Calculated properties

We ran DFT-r2SCAN on an interstitial H atom near the interface of a Si₂N₂O layer on Si(001) (z = 0.8 Å into a-Si₂N₂O (z = 0 at interface 1), nearest bonded atoms 1 Si at q = +1 and 1 Si at q = -1) (remark: one site in one model; shallow levels aren't counted; includes a wider rearrangement of the stack) and found that its equilibrium charge state at E_F = E_VBM of Si is 1 e and its equilibrium charge state at E_F = E_C in Si is -1 e.
When the band of the O-H stretch of OH bonded to Hf (the lower in wavenumber of 2 such; one mode per cell) at the reacting site after the step Hf-O-H* + SiH(NMe2)3 → Hf-O-SiH(NMe2)2* + HNMe2 (earlier: HfCl4 binds at O-H and loses Cl as HCl, then H2O replaces the grafted group's Cl with OH, releasing HCl (three times)) on hydroxylated α-cristobalite SiO₂(101) (single silanols, 4.9 OH/nm²) (supercell cross-section 1.6 nm²) is calculated with DFT-PBEsol (remark: such values missed their lab check in r2SCAN+rVV10; the product may have lower forms), the harmonic frequency ω is 3716 cm-1.
We ran LAK on r2SCAN geometries on an O atom (of a hydroxyl; neighbours Ga at 1.95 Å (which has 4 O), Zn at 2.23 Å (5 O), In at 2.42 Å (5 O); H at 0.984 Å; 0.98 Å from the defect) at an O vacancy holding two H (charge +2; as one H on metal and a hydroxyl; the missing O was bonded to 1 In, 1 Ga and 1 Zn; nearest metals Ga at 2.0 Å, In at 2.2 Å, Zn at 2.2 Å, Ga at 3.2 Å and Ga at 3.8 Å) in amorphous multicomponent oxide with In, Ga and Zn cations in a mole ratio of 1:4:1 (remark: such values missed their lab check; a learned potential made the glass) and found that its ¹⁷O C_Q is -5.12 MHz and its quadrupolar asymmetry is 0.73.
We ran rev-vdW-DF2 on CCO adsorbed on Al/Ru-terminated RuAl(110) and found that its d(C_ads–Ru_surf), shortest is 2.05 Å, its d(C_ads–Al_surf), shortest is 2.08 Å, its d_C–C of the adsorbed species is 1.32 Å and its r(C–O) within the adsorbate is 1.17 Å.
We ran r2SCAN+rVV10 on the reaction Cr* + 3 F* + 2 Al(CH3)3(g) → Cr vacancy + CrF(CH3)2(g) + 2 AlF(CH3)2(g) at a top Cr atom (originally bonded to 5 F) on fivefold-coordinated site on CrF₃(011̄2) (1.27 nm^2 surface supercell) (remark: this method missed its lab check on which materials etch; includes a rearrangement of the surface) and found that its ΔE_rxn per atom removed (overall reaction) is 5.06 eV.
When Cl at the fcc Cu Σ27 (115) symmetric tilt boundary about [11̄0] (on Cu sites, solute coverage 1.0 atoms/nm²) is calculated with PBEsol + Landauer transport (remark: the same calculation in r2SCAN missed its lab check on pure metals' clean boundaries; may depend on the cell's size; the solute changed the boundary's structure; may not be converged; the boundary changed form in its last relaxation), the Δγ_GB (specific resistance change from the clean GB) is 0.133 fΩ m², the specific resistance is 0.255 fΩ m², the electron reflection coefficient R (mean) is 22.4 % and the G/A (Landauer) is 0.8788 ×10¹⁵ S/m².
When the reaction SiH2I2(g) → SiH2I* + I* (dissociative adsorption; SiH2I goes to the Si rest atom and I to the Si adatom) at an adatom and the nearest rest atom (bare Si and bare Si) on clean Si(111)-2×2 with adatoms (1.54 nm² cell) is calculated with rev-vdW-DF2//r2SCAN+rVV10 (remark: not checked against measurements), the adsorption energy before reaction (negative if bound) is -0.62 eV and the reaction energy relative to the separated reactants is -2.27 eV.
When outward F diffusion at the Ni-terminated (100) facet of δ-Ni₂Si (axes b < a < c, outward move of the weakest-bound F from an adlayer of 9.6 atoms/nm² (5 per cell), from its most stable site no more than 2.15 Å below the surface to the most stable surface site, other F atoms left on the surface) is calculated with rev-vdW-DF2 + harmonic transition-state theory (remark: not checked against measurements; the layer reconstructs the surface, and other reconstructions may be lower; a whole plane shifted sideways, so it may depend on the slab's size; the saddle leads to a state with another adatom moved), the log10 k (k in s⁻¹) at 200 °C is 10.8, the log10 k (k in s⁻¹) at 300 °C is 11.1 and the log10 k (k in s⁻¹) at 400 °C is 11.4.
We ran harmonic transition-state theory on RPBE//rev-vdW-DF2 on scission of surface-bound SiI₂CH₂CHCH₂ into surface-bound CH₂CHCH₂ and SiI₂ on the Co/Si termination of CoSi₂(110) (remark: an adsorbate has partly split; no saddle, and the path may rise further) and found that its log10 of the reverse rate coefficient in s⁻¹ per surface site at 300 °C, for unit coverages of the reacting species is 8.7.
We ran r2SCAN on HSE06 geometries on a magnesium dopant on a silicon site adjacent to a gallium dopant on a silicon site in 4H-SiC (4H polytype, charge -1, spin 1, on the hexagonal site of Si and the quasi-cubic site of Si, about C1 symmetry, nucleus: C with 3 Si at 1.82 to 1.84 Å and 1 Mg at 2.10 Å, 3.33 Å from the atom with the most spin) (remark: the ground state is unsure; in a test radical the isotropic part was over 25% off the all-electron value) and found that its A_iso(¹³C) is 8.90 MHz and its axial component b of the carbon-13 hyperfine tensor (A∥ = a + 2b) is 4.06 MHz.
When the gas-phase ligand exchange SiCl(CH3)3 + SiCl(CH3)3 → SiCl2(CH3)2 + Si(CH3)4 is calculated with ωB97X-D3(BJ), the Si-C distance (reacting bond in the reactant) is 1.86 Å, the Si-C Mayer bond order (reacting bond in the reactant) is 1.15, the Si-Cl distance (reacting bond in the reactant) is 2.08 Å, the Si-Cl Mayer bond order (reacting bond in the reactant) is 1.09 and the Hirshfeld charge on the Si in the reactant is 0.39 e.
When CHCHCHCHCCHCH adsorbed on Al/Cu-terminated η2-CuAl(001) (axes b < c < a) is calculated with rev-vdW-DF2 (remark: this method missed its lab check), the formation energy referenced to gas-phase CH₄ and H₂ is 8.11 eV.